At the r²SCAN ΔSCF on r²SCAN+rVV10 geometries level, a surface O atom (bonded to Si, and to B of the adsorbate; 0.3 Å below the adsorbate-free surface's top heavy atom) beside the adsorbed product of the step B-O-H* + Hf(NMe2)4 → B-O-Hf(NMe2)3* + HNMe2 (earlier: BCl3 binds at O-H and loses Cl as HCl, then H2O replaces the grafted group's Cl with OH, releasing HCl (twice)) on hydroxylated α-cristobalite SiO2(101) (single silanols, 4.9 OH/nm²) (0.61 nm⁻² coverage) (remark: its lab check passed, but had no case like this; the product may have lower forms) shows a core-level O 1s binding energy (from the vacuum level of the adsorbate-free surface, calibrated to one measured line) of 537.92 eV, a core-level O 1s binding-energy shift (relative to the substrate's own line) of -0.06 eV, an initial-state part of the O 1s shift (relative to the substrate's own line) of -0.09 eV and a final-state (screening) part of the O 1s shift (relative to the substrate's own line) of 0.03 eV. At the HSE06-D3(BJ)//r²SCAN+rVV10 level, the etch step (*Si)2(*SiH)SiH + HF(g) → (*Si)(*SiH)SiHF + *SiH (HF breaking the Si-Si back bond) on Si(100)-(2×1):H with one H on each dimer atom (1.18 nm² surface cell) (remark: not checked against measurements) shows an adsorption energy before reaction (negative if bound) of -0.19 eV and a reaction energy (from the separated reactants to the product) of -0.32 eV. According to rev-vdW-DF2, HCN adsorbed on Si-terminated PtSi(011) (axes b < a < c) has a shortest bond from adsorbate C to surface Si of 2.02 Å, a shortest bond from adsorbate N to surface Si of 1.81 Å, a C-H bond length within the adsorbate of 1.10 Å and a C-N bond length within the adsorbate of 1.28 Å. At the r²SCAN+rVV10 level, a shorted capacitor of wurtzite AlN (0001) between O-ended IrO2(100) electrodes (8 cation planes thick, rutile IrO2 strained to fit the film, single domain, planes counted from the interface that the polarization points away from) (remark: not checked against measurements; an electrode reconstructed; an interface reacted) shows a mean cation Bader charge in cation plane 7 of 2.40 e and a mean cation Bader charge in cation plane 8 of 2.37 e. At the DFT-PBEsol level, O on Ge's site in zinc-blende GeSi (F-43m) (ordered model, neutral, O relaxed off the site, like an interstitial beside a vacancy) (remark: from a small supercell, whose images affect the defect strongly; sensitive to a small gap between the defect's levels) shows an on-site force constant of O (softest direction) of 2.2 eV/Å², an on-site force constant of O (intermediate direction) of 4.2 eV/Å² and an on-site force constant of O (stiffest direction) of 32.3 eV/Å². At the HSE06 on r²SCAN geometries level, an O atom (bonded to 2 In and 2 Ga; 4.00 Å from the defect) at interstitial H (charge +1; as a hydroxyl; nearest metals Ga at 2.4 Å, Zn at 2.8 Å, In at 2.8 Å, In at 3.4 Å and In at 3.5 Å) in amorphous indium gallium zinc oxide with an atomic ratio of In:Ga:Zn = 2:3:1 (remark: such values missed their lab check; a learned potential made the glass) shows a quadrupole coupling C_Q of ¹⁷O of -3.00 MHz. At the B2GP-PLYP-D3(BJ)//ωB97X-D3(BJ) level, dissociative electron capture by gaseous Si2HCl5 to give Si(SiCl3)Cl2 + H⁻ (parent molecule: pentachlorodisilane) (remark: not checked against measurements) shows a thermochemical threshold energy at 0 K of 3.13 eV. At the hybrid DFT (HSE06) level, the vacancy–boron complex (v_Ge–B_Ge) in diamond-cubic germanium (Fd-3m) (at the measured lattice, charge 0, spin 1/2, about Cs symmetry, nucleus: Ge with 4 Ge at 2.44 to 2.47 Å, 4.11 Å from the atom with the most spin, mean of 2 alike) (remark: sensitive to the k-mesh; rough, as it's sensitive to the k-mesh; the isotropic part lacks core polarization) shows an isotropic ⁷³Ge hyperfine coupling a of -15.1 MHz and an axial ⁷³Ge hyperfine coupling b (A∥ = a + 2b) of -2.06 MHz. At the DFT (r2SCAN) level, an O atom (of a hydroxyl; neighbours Zn at 2.02 Å (which has 3 O), Zn at 2.06 Å (5 O), In at 2.29 Å (5 O); H at 0.978 Å; 0.98 Å from the defect) at interstitial H (charge -1; as a hydroxyl; nearest metals Zn at 2.3 Å, Zn at 2.3 Å, Zn at 2.5 Å, In at 2.7 Å and In at 3.1 Å) in amorphous In-Ga-Zn oxide (In:Ga:Zn = 4:2:3) (remark: not checked against measurements; a learned potential made the glass; it may ionize in a larger cell; metals trap two of the electrons, and in HSE06 such forms are almost never as stable as charge +1; without the cell's charged background, about 0.2 eV higher per unit of positive charge; with the core hole its sign may differ) shows an initial-state O 1s binding-energy shift (relative to its element's mean in the defect-free film) of 0.84 eV and an initial-state O 1s binding-energy shift (relative to the same atom without the defect) of 1.38 eV. According to DFT (r2SCAN), an In atom (bonded to 5 O; to 6 O without the defect; 3.33 Å from the defect) at an O vacancy holding two H (charge +2; as one H on metal and a hydroxyl; the missing O was bonded to 3 In and 1 Ga; nearest metals Ga at 1.8 Å, In at 2.3 Å, In at 2.3 Å, In at 2.3 Å and In at 3.5 Å) in amorphous In-Ga-Zn oxide (In:Ga:Zn = 5:1:3) (remark: not checked against measurements; a learned potential made the glass; without the cell's charged background, about 0.2 eV higher per unit of positive charge; with the core hole its sign may differ) has an initial-state In 1s binding-energy shift (relative to its element's mean in the defect-free film) of 0.34 eV and an initial-state In 1s binding-energy shift (relative to the same atom without the defect) of 0.27 eV. According to r²SCAN-D4/SMD//B3LYP-D4, the reaction of H2O2 with Ga(OH)2(H2O)–OGa(OH)2(H2O) (model compound for Ga2O3) in water that cleaves the Ga–O linkage but not the reagent's O–O bond (3 additional explicit water molecules, 1 M etchant, pathway in which the metal first binds the incoming group) (remark: this method missed its lab check; the metal has fewer neighbors than in many solids, so may react far more easily than its film; the metal may hold too few waters; ωB97M-V's barriers on metals are below measured ones; forms with a further bridge, which can be much lower, were left out) has a Gibbs energy barrier at 25 °C (largest rise from the reactants or any minimum reached first) of 34.7 kJ/mol and a log10 of the Eyring rate per bond in s⁻¹ (25 °C, 1 mol/L of etchant) of 6.7. At the B3LYP-D4/C-PCM level, the second intermediate in the aqueous cleavage of the Si-O bond of Si(CH2Cl)(OH)2-OSiH3 (a cluster model of a low-k film or a silane's monolayer) by HF (3 further explicit waters, etchant at 1 mol/L, associative path; at this point: adduct) shows a Si-O distance (bond to the leaving group) of 1.934 Å, a Si-F distance (new bond) of 1.702 Å and an angle between the new bond and the bond to the leaving group of 176 degrees. According to rev-vdW-DF2//r²SCAN+rVV10, the reaction Ru(PhEt)(Et-chd) → Ru(PhEt)* + Et-chd (Ru(PhEt)(Et-chd) = (1-ethyl-1,4-cyclohexadiene)(ethylbenzene)ruthenium) on Cu2O(100) with 5.6 bridging OH/nm² (model of native copper oxide) (1.43 nm² supercell) (remark: r2SCAN+rVV10 missed its lab check on barriers; a higher saddle may lie on the way; a lower path may exist) has a transition-state energy (relative to the separated reactants) of 1.63 eV. At the DFT (r2SCAN) level, cleavage fracture on (0001) planes in Ru (ruthenium metal) (P63/mmc) (interlayer spacing 2.13 Å at the cleavage plane) shows a traction (at a rigid opening of 0.15 Å) of 25.0 GPa, a traction (at a rigid opening of 0.3 Å) of 36.0 GPa, a traction (at a rigid opening of 0.45 Å) of 39.5 GPa, a traction (at a rigid opening of 0.51 Å) of 39.7 GPa, a traction (at a rigid opening of 0.6 Å) of 39.2 GPa and a traction (at a rigid opening of 0.8 Å) of 36.0 GPa. According to r²SCAN+rVV10, tetrakis(ethylmethylamido)hafnium adsorbed on a full inhibitor layer of bis(dimethylamino)dimethylsilane (bound by SiMe2(NMe2)2 → SiC4H12N* + C2H6N*; 1.3 per nm²) on W(110) (clean surface) (1.48 nm² supercell) has a shortest distance from the molecule's H to an inhibitor's H of 2.12 Å, a height of the precursor's Hf above the undisturbed layer's top heavy atom of 3.5 Å and a net Bader charge of the adsorbed molecule of -0.01 e. At the r²SCAN ΔSCF level, a Ti atom (bonded to 3 O at 1.83 to 1.98 Å and 2 N at 2.05 to 2.08 Å; 0.8 Å outside the electrode's outer plane) in a stack of monoclinic HfO2(010) sandwiched between TiN(001) electrodes with an excess of 7.5 O atoms/nm² (remark: atoms' shifts narrowly missed their lab check; one small model of the interface) shows a core-level Ti 2p3/2 binding energy (from the Fermi level, calibrated to one measured line) of 456.40 eV and a core-level Ti 2p binding-energy shift (relative to the mean line inside the electrode) of 1.26 eV. According to r²SCAN+rVV10, Si(OEt)4 adsorbed on hydroxylated monoclinic ZrO2(-111), with 4.5 bridging OH per nm² (coverage 0.75 per nm², intact) (remark: not checked against measurements; a bond of the surface opens) has an adsorption energy (negative if bound) of -2.55 eV. At the ωB97M-V//ωB97X-D3(BJ) level, the gas-phase fragmentation [Nb(O)H3]⁺ (rearranged structure) → [NbH3]⁺ + O (remark: not checked against measurements; unsure, as CCSD(T) disagrees) shows a dissociation energy at 0 K of 7.46 eV. According to DFT (r2SCAN), Al (aluminium) (Fm-3m) (uniaxial tension along [111] superimposed on a constant hydrostatic tensile stress of 2 GPa, other stress components relaxed, stress and strain relative to the hydrostatic state) (remark: past the first instability in r2SCAN) has a volume change (at 17.5% tensile strain) of 11.2 %, a volume change (at 20% tensile strain) of 13.1 %, a volume change (at 22.5% tensile strain) of 15.1 %, a volume change (at 25% tensile strain) of 17.1 % and a volume change (at 27.5% tensile strain) of 19.1 %. At the HSE06 + Boltzmann transport with a constant mean free path level, La3Os (Pnma) (r2SCAN structure, axes c < a < b) (remark: not checked against measurements) shows a transverse orbital magnetoresistance Δρ/ρ (averaged over three axes, with field times mean free path at 100 T nm) of 7.2 %, a transverse orbital magnetoresistance Δρ/ρ (averaged over three axes, with field times mean free path at 1000 T nm) of 130 %, a longitudinal orbital magnetoresistance Δρ/ρ (averaged over three axes, with field times mean free path at 100 T nm) of 3.5 % and a longitudinal orbital magnetoresistance Δρ/ρ (averaged over three axes, with field times mean free path at 1000 T nm) of 39 %. At the binary-encounter-Bethe (BEB) theory on Hartree-Fock orbitals with an ωB97M-V threshold level, gaseous BH2(OiPr) (name: isopropoxyborane) (remark: not checked against measurements) shows a total electron-impact ionization cross section at 100 eV of 11.3 Å², a total electron-impact ionization cross section at 200 eV of 9.14 Å², a total electron-impact ionization cross section at 500 eV of 5.43 Å² and a total electron-impact ionization cross section at 1000 eV of 3.31 Å². At the hybrid DFT (HSE06) level, a missing hafnium atom (v_Hf) in zircon-type hafnium orthosilicate (charge +1, spin 1/2, about C1 symmetry, nucleus: Hf with 8 O at 2.11 to 2.29 Å, 4.22 Å from the atom with the most spin) (remark: the state is in doubt) shows a net spin on the atom (in its Voronoi cell) of 0.000 electrons. According to ωB97M-V//ωB97X-D3(BJ), the gas-phase dissociation AlMe3(AsH3)⁻ (in loosely held pieces) → AlMe3⁻ + AsH3 (remark: not checked against measurements) has a dissociation energy at 0 K of 0.90 eV. At the transition-state theory on r²SCAN+rVV10 level, the reaction MoOF4 → MoOF3* + F* at a full inhibitor layer of acetylacetone (enol) (bound by Hacac → C5H7O2* + ½ H2; 3.4 per nm²) on TiN (100), bare (lateral cell area 1.78 nm², under 10 Pa of gas) (remark: not checked against measurements; each molecule is taken to wait as the bound ion; its electronic state is in doubt; the adsorbed precursor is ionized, so this holds only at about one per cell; the product can fall back, so it assumes a further step that takes 1 s; with estimated vibrations) shows a log10 of the net rate per site in s⁻¹, ignoring competing reactions (250 °C) of -4.8, a log10 of the net rate per site in s⁻¹, ignoring competing reactions (400 °C) of -4.2 and a log10 of the net rate per site in s⁻¹, ignoring competing reactions (550 °C) of -5.1. According to RPBE, S substituting for Si at the coincidence interface of tetragonal MoSi2(110) with Ti-terminated TiN(111) (one solute atom per 0.71 nm², matched at 4:9 surface cells, rotated by 0.1°, TiN strained by 0.9% and 0.6%) (remark: the same calculation in r2SCAN missed its lab check; an idealized interface, with no sites tried inside the TiN; the conductor would break within itself first) has a Rice-Wang change in the work of separation per solute atom (negative if embrittling) (solute on the MoSi2 fracture surface) of -1.30 eV. At the LAK on r²SCAN geometries level, an O atom (bonded to 2 Ga and 2 Zn; to 2 Ga and 1 Zn without the defect; 3.42 Å from the defect) at an O vacancy holding one H (charge +1; as H on metal; the missing O was bonded to 3 Ga; nearest metals Ga at 1.9 Å, Ga at 2.4 Å, Ga at 2.6 Å, Ga at 3.0 Å and Zn at 3.3 Å) in amorphous Ga-Zn-O with Ga:Zn = 2:1 (remark: such values missed their lab check; a learned potential made the glass; includes a lasting rearrangement of the glass) shows a quadrupole coupling C_Q of ¹⁷O of 4.11 MHz. At the PBEsol on HSE06 geometries level, an O vacancy with added N (charge -1; 0.1 Å into the amorphous InGaZnO4 from the interface; nearest its centre are N at 0.0 Å, Al at 1.8 Å and Ga at 1.9 Å) in a stack of bilayer of a-Al2O3 on top of a-InGaZnO4 (remark: atoms' shifts narrowly missed their lab check; one small model of the interface; includes a wider rearrangement of the stack) shows an initial-state O 1s binding-energy shift caused by the defect (one atom 3.2 Å from the defect's centre, the higher in value of 2 sorts there) of -0.08 eV, an initial-state O 1s binding-energy shift caused by the defect (one atom 3.8 Å from the defect's centre) of -0.22 eV and an initial-state O 1s binding-energy shift caused by the defect (one atom 3.9 Å from the defect's centre) of -0.02 eV. At the PBEsol (partly with r²SCAN force constants) + T-matrix and Boltzmann transport level, interstitial zinc (Zn_i) in diamond (carbon) (+2 charge state, excluding phonon scattering by free carriers) (remark: the same calculation in r2SCAN missed its lab check on dopants that give free carriers; may not be converged in the phonon mesh; from a small supercell, whose images affect the defect strongly) shows a threshold defect concentration (lowering the lattice thermal conductivity at 300 K by 10%) of 9.1e+17 cm⁻³ and a threshold defect concentration (lowering the lattice thermal conductivity at 300 K by 50%) of 1e+19 cm⁻³. At the HSE06 on r²SCAN geometries level, an In atom (bonded to 5 O at 2.03 to 2.50 Å) in a-InGaZnO4 at a low density of 5.53 g/cm³ (defect-free quenched configuration #6) (remark: such values missed their lab check, which had only other elements; a learned potential made the glass) shows a quadrupole coupling C_Q of ¹¹⁵In of 324 MHz. At the r²SCAN+rVV10//rev-vdW-DF2 level, the reaction AlH2(iPr-amd)* → AlH(iPr-amd)* + H* on Cu(111) (iPr-amd: N,N'-diisopropylacetamidinate) (remark: the same calculation in rev-vdW-DF2 missed its lab check) shows an activation barrier from the adsorbed reactant of 0.00 eV and an energy of the transition state relative to the gas-phase reactant of -2.27 eV. At the HSE06-D3(BJ)//r²SCAN+rVV10 level, gaseous GaFI2 (remark: only r2SCAN+rVV10 has a lab check's verdict) shows a dimerisation energy (per dimer, negative if bound) of -1.51 eV. At the rev-vdW-DF2 level, an adlayer of CH3O on Ni(111) (0.85 nm² cell) shows a work function (5.9 per nm²) of 3.18 eV, a mean Bader charge per adsorbate (5.9 per nm²) of -0.55 e, a work function (7.1 per nm²) of 3.22 eV, a mean Bader charge per adsorbate (7.1 per nm²) of -0.55 e, a work function (8.3 per nm²) of 3.35 eV and a mean Bader charge per adsorbate (8.3 per nm²) of -0.54 e.